r²SCAN+rVV10 predicts that a 2D sheet of GeSb<sub>2</sub>Se<sub>4</sub> (remark: doubtful: it includes the strain energy of another functional's geometry) has a formation energy from the elements of -0.19 eV/atom.
MACE-MPA-0 (machine-learned potential) gives Ti<sub>3</sub>W<sub>3</sub>Al<sub>2</sub>C<sub>4</sub> [P3m1] a formation energy from the elements of -0.46 eV/atom.
DFT-PBEsol gives L10 CoNi a formation energy from the elements of 0.01 eV/atom.
SevenNet-l3i5 (machine-learned potential) predicts that SrBaPb<sub>2</sub>S<sub>6</sub> [I-42m] has a formation energy from the elements of -0.93 eV/atom.
DFT-PBEsol predicts that CsMgBr3 [P63/mmc] has a formation energy from the elements of -1.81 eV/atom.
DFT-PBE gives IrCuAl2 [P4/mmm] a formation energy from the elements of -0.56 eV/atom.
DFT (LDA) predicts that HfWMoC<sub>2</sub> [R3m] (remark: doubtful: it includes the strain energy of another functional's geometry) has a formation energy from the elements of -0.22 eV/atom.
PET-OMAD-S (machine-learned potential) predicts that Ga<sub>3</sub>In<sub>2</sub>Sb<sub>5</sub> [R3m] has a formation energy from the elements of -0.09 eV/atom.
DFT (r2SCAN) predicts that MgTa2O6 [P-421m] (remark: doubtful: it includes the strain energy of another functional's geometry) has a formation energy from the elements of -3.11 eV/atom.
DFT-PBEsol predicts that CaSnS<sub>3</sub> [P4mm] has a formation energy from the elements of -0.89 eV/atom.
DFT (LDA) gives Nb4CN3 [P3m1] (P3m1 order with 12% unlike pairs) a formation energy from the elements of -1.15 eV/atom.
DFT-PBE gives InNaO [P4/mmm] a formation energy from the elements of -0.91 eV/atom.